Calculated properties

Task: estimate the r²SCAN result for a (100)-oriented surface of tetragonal MnRaSbF (P4/nmm) (t_film = 6.7 Å) (remark: not the ground state).
Answer: density of electronic states g(E) within roughly 0.2 eV on either side of the Fermi level 0.383 states/eV per atom, spin polarization around the Fermi energy 80.31 % and maximum local spin moment 3.597 Bohr magnetons

Q: What does HISS give for a (100)-oriented surface of tetragonal AuZr₈ (I4/mmm) (t_film = 9.6 Å)?
A: The density of electronic states g(E) within roughly 0.2 eV on either side of the Fermi level is 0.815 states/eV per atom.

Q: What does vdW-DF-cx give for a (112̄0)-oriented surface of hexagonal W₂NbZrN₄ (P6̄m2) (t_film = 7.3 Å)?
A: The density of electronic states g(E) within roughly 0.2 eV on either side of the Fermi level is 0.531 states/eV per atom.

Task: estimate the HSE06 result for a (110) film of MoRu3Si2 (about 8 Å thick (on the ordered crystal's own axes), with Co for the outermost Ru).
Answer: density of electronic states g(E) within roughly 0.2 eV on either side of the Fermi level 0.417 states/eV per atom

Q: What does r²SCAN give for PtSeTe (P-3m1)?
A: The density of electronic states g(E) within roughly 0.2 eV on either side of the Fermi level is 0.318 states/eV per atom.

Task: estimate the SG4 result for a film, in (100) orientation, of Sn₂ZnY (t ≈ 9 Å, outermost Sn atoms replaced with In).
Answer: density of electronic states g(E) within roughly 0.2 eV on either side of the Fermi level 0.555 states/eV per atom

Q: What does HSE06 give for a (110)-oriented surface of tetragonal In₄ZrSc₅ (P4/mmm) (t_film = 9.3 Å)?
A: The density of electronic states g(E) within roughly 0.2 eV on either side of the Fermi level is 0.521 states/eV per atom.

Q: What does r²SCAN+SOC give for a (110)-oriented surface of orthorhombic Pt₂ZrMg₃ (Pmc2₁) (t_film = 7.4 Å)?
A: The density of electronic states g(E) within roughly 0.2 eV on either side of the Fermi level is 0.552 states/eV per atom.

Task: estimate the MS-B86bl result for a (001)-oriented surface of tetragonal Pt₂Fe (I4/mmm) (t_film = 22.6 Å).
Answer: density of electronic states g(E) within roughly 0.2 eV on either side of the Fermi level 0.653 states/eV per atom, spin polarization around the Fermi energy -30.10 % and maximum local spin moment 3.191 Bohr magnetons

Task: estimate the r²SCAN+rVV10 result for a (101̄0)-oriented surface of rhombohedral Ga₄NiRh₂La (R3̄m) (t_film = 6.0 Å).
Answer: density of electronic states g(E) within roughly 0.2 eV on either side of the Fermi level 0.691 states/eV per atom

Q: What does r²SCAN+D3(BJ) give for β-technetium trichloride?
A: The density of electronic states g(E) within roughly 0.2 eV on either side of the Fermi level is 0.830 states/eV per atom.

Task: estimate the r²SCAN result for a (001)-oriented surface of orthorhombic Ru₆Nb₅Ta (Immm) (t_film = 12.6 Å).
Answer: density of electronic states g(E) within roughly 0.2 eV on either side of the Fermi level 0.827 states/eV per atom

Q: What does PBEsol give for the (11-20) surface of Ba6IrPt (R-3) (7.6 Å film)?
A: The density of electronic states g(E) within roughly 0.2 eV on either side of the Fermi level is 0.989 states/eV per atom.

Q: What does r²SCAN+D3(BJ)-ATM give for a (100)-oriented surface of tetragonal InPtRhSc (I4̄m2) (t_film = 12.8 Å)?
A: The density of electronic states g(E) within roughly 0.2 eV on either side of the Fermi level is 0.413 states/eV per atom.

Q: What does PBEsol give for a (101̄0)-oriented surface of hexagonal Al₃TiZr₂ (P6₃/mmc) (t_film = 9.3 Å)?
A: The density of electronic states g(E) within roughly 0.2 eV on either side of the Fermi level is 1.057 states/eV per atom.

Task: estimate the HSE06 result for a (100)-oriented surface of tetragonal Cu₂La (I4₁/amd) (t_film = 11.9 Å).
Answer: density of electronic states g(E) within roughly 0.2 eV on either side of the Fermi level 0.431 states/eV per atom

Task: estimate the r²SCAN result for monoclinic NiIrCr (P2₁/m).
Answer: density of electronic states g(E) within roughly 0.2 eV on either side of the Fermi level 0.765 states/eV per atom

Task: estimate the PBEsol result for a film, in (101̄0) orientation, of Sn₂Ga₃RhY₃ (ca. 12 Å thick, in the ordered crystal's own setting, outermost Sn sites occupied by Pb).
Answer: density of electronic states g(E) within roughly 0.2 eV on either side of the Fermi level 0.561 states/eV per atom

Q: What does HSE06 give for a (112̄0)-oriented surface of rhombohedral ZnNiIrSr (R3m) (t_film = 6.3 Å)?
A: The density of electronic states g(E) within roughly 0.2 eV on either side of the Fermi level is 0.424 states/eV per atom.

Task: estimate the optPBE-vdW result for rhombohedral PdPtCo₃ (R3m).
Answer: density of electronic states g(E) within roughly 0.2 eV on either side of the Fermi level 1.000 states/eV per atom, spin polarization around the Fermi energy -68.27 % and maximum local spin moment 1.848 Bohr magnetons

Q: What does HSE06 give for a (112̄0)-oriented surface of rhombohedral GaCu₂NiSc₄ (R3̄m) (t_film = 9.1 Å)?
A: The density of electronic states g(E) within roughly 0.2 eV on either side of the Fermi level is 0.526 states/eV per atom.

Task: estimate the MS-PBEl result for a (101̄1)-oriented surface of hexagonal Cr₆ZrGe₆ (P6/mmm) (t_film = 11.5 Å).
Answer: density of electronic states g(E) within roughly 0.2 eV on either side of the Fermi level 0.725 states/eV per atom

Q: What does r²SCAN+rVV10 give for a (100)-oriented surface of monoclinic Ni₃PtCr (C2/m) (t_film = 6.3 Å) (remark: doubtful)?
A: The density of electronic states g(E) within roughly 0.2 eV on either side of the Fermi level is 1.325 states/eV per atom.

Q: What does r²SCAN+SOC give for a (001)-oriented surface of tetragonal Sn₂AuLi₂ (I4₁/amd) (t_film = 14.7 Å)?
A: The density of electronic states g(E) within roughly 0.2 eV on either side of the Fermi level is 0.402 states/eV per atom.

Q: What does PBEsol give for a (101̄0)-oriented surface of hexagonal MnScGe (P6̄2m) (t_film = 16.9 Å)?
A: The density of electronic states g(E) within roughly 0.2 eV on either side of the Fermi level is 0.663 states/eV per atom, the spin polarization around the Fermi energy is -13.46 % and the maximum local spin moment is 2.776 Bohr magnetons.

Q: What does PBEsol give for the (001) surface of Pd7Cu4In (P-1) (19.8 Å film)?
A: The density of electronic states g(E) within roughly 0.2 eV on either side of the Fermi level is 0.528 states/eV per atom.

Task: estimate the HSE12s result for Fe2PtNi (R-3m).
Answer: density of electronic states g(E) within roughly 0.2 eV on either side of the Fermi level 0.547 states/eV per atom, spin polarization around the Fermi energy -55.41 % and maximum local spin moment 3.512 Bohr magnetons

Q: What does v2-sregTM give for a (311)-oriented surface of iridium (Ir) (t_film = 6.9 Å)?
A: The density of electronic states g(E) within roughly 0.2 eV on either side of the Fermi level is 1.284 states/eV per atom.

Task: estimate the PBEsol result for the (11-20) surface of Ti2AgAl3 (P3m1) (5.8 Å film).
Answer: density of electronic states g(E) within roughly 0.2 eV on either side of the Fermi level 0.801 states/eV per atom

Task: estimate the HSE06 result for the (10-10) surface of Mg3La3Pt2Pd (P-62m) (6.6 Å film).
Answer: density of electronic states g(E) within roughly 0.2 eV on either side of the Fermi level 0.578 states/eV per atom

Q: What does r²SCAN+D3(BJ)-ATM give for hexagonal ZrSc₃ (P6₃/mmc)?
A: The density of electronic states g(E) within roughly 0.2 eV on either side of the Fermi level is 1.741 states/eV per atom.

Task: estimate the r²SCAN+SOC result for a (110)-oriented surface of tetragonal AlRu₂Ta₃ (P4/mmm) (t_film = 6.3 Å).
Answer: density of electronic states g(E) within roughly 0.2 eV on either side of the Fermi level 0.693 states/eV per atom